compound	space group	method	calculated E_gap [eV]
manganese gallium germanide (Mn4Ga3Ge)	P4/mmm	DFT-r2SCAN	0.00